Simulation summary

According to optB88-vdW//rev-vdW-DF2, the reaction WO(CH3)Cl3* → WOCl3* + CH3* on W(110) (remark: this method puts whole depositions too far uphill) has a reaction energy relative to isolated adsorbed species, without coadsorbate interactions of -1.09 eV. According to r²SCAN+rVV10, the reaction Si-H + H2 → Si-H + H2 of one molecule with one Si-H bond in amorphous Si40C44H60 (SiC:H, [H] = 42 at.%) (for a single site chosen for its low-energy transition state, bond length 1.49 Å, the Si under attack bound to 1 H and 3 C and the departing H to 1 Si) (remark: this method missed its lab check on reaction energies; the glass is a bond-switching model; an exchange, so it measures only a rearrangement of the glass) has a net reaction energy (zero at infinitely separated molecule and glass, byproduct evolved as free gas, exothermic negative) of 0.00 eV.